Calculated properties

Compound; Case; Functional; Remark; net Rh GPC at 300 °C [atoms/nm²]; net Rh GPC at 400 °C [atoms/nm²]
thermal ALD of Rh on Rh(211) from Rh(EtCp)(cod), then O3, then H2; doses: 10 Pa for 2 s then 100 Pa for 10 s then 100 Pa for 10 s, with 5 s purges, cod: 1,5-cyclooctadiene; a mean-field microkinetic model on r2SCAN+rVV10//rev-vdW-DF2 (worse than guessing on published processes); "this model missed its lab check; every site acts as a step edge in the model; the precursor already loosens a ligand as it lands; the model has no sink for the precursor's carbon, so any that stays limits growth; saturation is unsure, as dense layers rebuild the surface; the slab's lower magnetic state isn't used; self-limited growth"; 1.4; 1.3